Computed values

Crystal  Symmetry  Method  Result
CaAg2F8  P4/mcc  r2SCAN  Ag root mean square displacement (1D RMSD) at 0 K 0.041 angstrom; Ca root mean square displacement (1D RMSD) at 0 K 0.050 angstrom; F root mean square displacement (1D RMSD) at 0 K 0.072 angstrom
PbHoCuSe₃  Pnma  r2SCAN  Pb root mean square displacement (1D RMSD) at 0 K 0.047 angstrom; Ho root mean square displacement (1D RMSD) at 0 K 0.036 angstrom; Cu root mean square displacement (1D RMSD) at 0 K 0.054 angstrom; Se root mean square displacement (1D RMSD) at 0 K 0.043 angstrom
HgInAsSe  R3m  r²SCAN+rVV10  Hg root mean square displacement (1D RMSD) at 0 K 0.049 angstrom; In root mean square displacement (1D RMSD) at 0 K 0.044 angstrom; As root mean square displacement (1D RMSD) at 0 K 0.044 angstrom; Se root mean square displacement (1D RMSD) at 0 K 0.046 angstrom
ordered CuIn₀.₅Ga₀.₅O₂  P-3m1  r2SCAN  Cu root mean square displacement (1D RMSD) at 0 K 0.050 angstrom; In root mean square displacement (1D RMSD) at 0 K 0.033 angstrom; Ga root mean square displacement (1D RMSD) at 0 K 0.038 angstrom; O root mean square displacement (1D RMSD) at 0 K 0.052 angstrom
rock salt SrO  Fm-3m  r2SCAN  Sr root mean square displacement (1D RMSD) at 0 K 0.039 angstrom; O root mean square displacement (1D RMSD) at 0 K 0.061 angstrom
YCu₂Ge₂  I4/mmm  r2SCAN  Y root mean square displacement (1D RMSD) at 0 K 0.040 angstrom; Cu root mean square displacement (1D RMSD) at 0 K 0.047 angstrom; Ge root mean square displacement (1D RMSD) at 0 K 0.040 angstrom
Mg3MnS4  P2/c  r2SCAN  Mg root mean square displacement (1D RMSD) at 0 K 0.059 angstrom; Mn root mean square displacement (1D RMSD) at 0 K 0.051 angstrom; S root mean square displacement (1D RMSD) at 0 K 0.051 angstrom
KGd2CuS4  Cmcm  r2SCAN  K root mean square displacement (1D RMSD) at 0 K 0.064 angstrom; Gd root mean square displacement (1D RMSD) at 0 K 0.035 angstrom; Cu root mean square displacement (1D RMSD) at 0 K 0.051 angstrom; S root mean square displacement (1D RMSD) at 0 K 0.052 angstrom
Ag₂FeF₅  Immm  r²SCAN+U  Ag root mean square displacement (1D RMSD) at 0 K 0.048 angstrom; Fe root mean square displacement (1D RMSD) at 0 K 0.042 angstrom; F root mean square displacement (1D RMSD) at 0 K 0.071 angstrom
Fe₆Ge₅  C2/m  r2SCAN  Fe root mean square displacement (1D RMSD) at 0 K 0.043 angstrom; Ge root mean square displacement (1D RMSD) at 0 K 0.041 angstrom
CrTeSe4  P2/m  r²SCAN+rVV10  Cr root mean square displacement (1D RMSD) at 0 K 0.043 angstrom; Te root mean square displacement (1D RMSD) at 0 K 0.038 angstrom; Se root mean square displacement (1D RMSD) at 0 K 0.043 angstrom
AlCr₄Se₈  F-43m  r2SCAN  Al root mean square displacement (1D RMSD) at 0 K 0.052 angstrom; Cr root mean square displacement (1D RMSD) at 0 K 0.047 angstrom; Se root mean square displacement (1D RMSD) at 0 K 0.043 angstrom
painite (CaAl₉ZrO₁₅(BO₃))  -  r2SCAN  Ca root mean square displacement (1D RMSD) at 0 K 0.055 angstrom; Al root mean square displacement (1D RMSD) at 0 K 0.042 angstrom; Zr root mean square displacement (1D RMSD) at 0 K 0.030 angstrom; B root mean square displacement (1D RMSD) at 0 K 0.049 angstrom; O root mean square displacement (1D RMSD) at 0 K 0.049 angstrom
C36 HfZn2  P63/mmc  r2SCAN  Hf root mean square displacement (1D RMSD) at 0 K 0.031 angstrom; Zn root mean square displacement (1D RMSD) at 0 K 0.043 angstrom
CsNaSe  P4/nmm  r²SCAN+rVV10  Cs root mean square displacement (1D RMSD) at 0 K 0.050 angstrom; Na root mean square displacement (1D RMSD) at 0 K 0.070 angstrom; Se root mean square displacement (1D RMSD) at 0 K 0.050 angstrom
stannite Cu2ZnSiS4  I-42m  r2SCAN  Cu root mean square displacement (1D RMSD) at 0 K 0.052 angstrom; Zn root mean square displacement (1D RMSD) at 0 K 0.048 angstrom; Si root mean square displacement (1D RMSD) at 0 K 0.047 angstrom; S root mean square displacement (1D RMSD) at 0 K 0.049 angstrom
Ga₂VO₄  Imma  r²SCAN+U  Ga root mean square displacement (1D RMSD) at 0 K 0.036 angstrom; V root mean square displacement (1D RMSD) at 0 K 0.037 angstrom; O root mean square displacement (1D RMSD) at 0 K 0.051 angstrom
SrZnO₂  P3₁21  r2SCAN  Sr root mean square displacement (1D RMSD) at 0 K 0.045 angstrom; Zn root mean square displacement (1D RMSD) at 0 K 0.043 angstrom; O root mean square displacement (1D RMSD) at 0 K 0.063 angstrom
Li2PO2N  Cmc21  r2SCAN  Li root mean square displacement (1D RMSD) at 0 K 0.080 angstrom; P root mean square displacement (1D RMSD) at 0 K 0.038 angstrom; O root mean square displacement (1D RMSD) at 0 K 0.056 angstrom; N root mean square displacement (1D RMSD) at 0 K 0.052 angstrom
AuInS  P21/c  r2SCAN  Au root mean square displacement (1D RMSD) at 0 K 0.036 angstrom; In root mean square displacement (1D RMSD) at 0 K 0.041 angstrom; S root mean square displacement (1D RMSD) at 0 K 0.051 angstrom
SrCa₂SnSe₄  P2/m  r²SCAN+rVV10  Sr root mean square displacement (1D RMSD) at 0 K 0.043 angstrom; Ca root mean square displacement (1D RMSD) at 0 K 0.053 angstrom; Sn root mean square displacement (1D RMSD) at 0 K 0.047 angstrom; Se root mean square displacement (1D RMSD) at 0 K 0.045 angstrom
Ba5TeSe4  Immm  r²SCAN+rVV10  Ba root mean square displacement (1D RMSD) at 0 K 0.041 angstrom; Te root mean square displacement (1D RMSD) at 0 K 0.041 angstrom; Se root mean square displacement (1D RMSD) at 0 K 0.047 angstrom
Na₂SiO₃  Cmc2₁  r2SCAN  Na root mean square displacement (1D RMSD) at 0 K 0.063 angstrom; Si root mean square displacement (1D RMSD) at 0 K 0.042 angstrom; O root mean square displacement (1D RMSD) at 0 K 0.059 angstrom
koettigite (Zn₃(AsO₄)₂·8H₂O)  -  r²SCAN+rVV10  Zn root mean square displacement (1D RMSD) at 0 K 0.044 angstrom; H root mean square displacement (1D RMSD) at 0 K 0.133 angstrom; As root mean square displacement (1D RMSD) at 0 K 0.036 angstrom; O root mean square displacement (1D RMSD) at 0 K 0.064 angstrom
BaCaMgSb₂  Cmc2₁  r²SCAN+rVV10  Ba root mean square displacement (1D RMSD) at 0 K 0.043 angstrom; Ca root mean square displacement (1D RMSD) at 0 K 0.054 angstrom; Mg root mean square displacement (1D RMSD) at 0 K 0.061 angstrom; Sb root mean square displacement (1D RMSD) at 0 K 0.040 angstrom
Pd(NO₃)₂  P2₁/c  r²SCAN+rVV10  Pd root mean square displacement (1D RMSD) at 0 K 0.039 angstrom; N root mean square displacement (1D RMSD) at 0 K 0.054 angstrom; O root mean square displacement (1D RMSD) at 0 K 0.065 angstrom
Cs₂NiFe(CN)₆  Fm-3m  r2SCAN  Cs root mean square displacement (1D RMSD) at 0 K 0.055 angstrom; Ni root mean square displacement (1D RMSD) at 0 K 0.043 angstrom; Fe root mean square displacement (1D RMSD) at 0 K 0.039 angstrom; C root mean square displacement (1D RMSD) at 0 K 0.062 angstrom; N root mean square displacement (1D RMSD) at 0 K 0.073 angstrom
K2Al2Sb2O7  P-3m1  r2SCAN  K root mean square displacement (1D RMSD) at 0 K 0.063 angstrom; Al root mean square displacement (1D RMSD) at 0 K 0.047 angstrom; Sb root mean square displacement (1D RMSD) at 0 K 0.038 angstrom; O root mean square displacement (1D RMSD) at 0 K 0.066 angstrom
CrAsS₃  Pnma  r²SCAN+rVV10  Cr root mean square displacement (1D RMSD) at 0 K 0.043 angstrom; As root mean square displacement (1D RMSD) at 0 K 0.048 angstrom; S root mean square displacement (1D RMSD) at 0 K 0.051 angstrom
AgMnCr₄Se₈  F-43m  r2SCAN  Ag root mean square displacement (1D RMSD) at 0 K 0.044 angstrom; Mn root mean square displacement (1D RMSD) at 0 K 0.047 angstrom; Cr root mean square displacement (1D RMSD) at 0 K 0.044 angstrom; Se root mean square displacement (1D RMSD) at 0 K 0.042 angstrom
Na₅NpO₆  C2/m  r2SCAN  Na root mean square displacement (1D RMSD) at 0 K 0.065 angstrom; Np root mean square displacement (1D RMSD) at 0 K 0.027 angstrom; O root mean square displacement (1D RMSD) at 0 K 0.059 angstrom
CrVAsO₆  P4₂nm  r²SCAN+U  Cr root mean square displacement (1D RMSD) at 0 K 0.034 angstrom; V root mean square displacement (1D RMSD) at 0 K 0.036 angstrom; As root mean square displacement (1D RMSD) at 0 K 0.031 angstrom; O root mean square displacement (1D RMSD) at 0 K 0.050 angstrom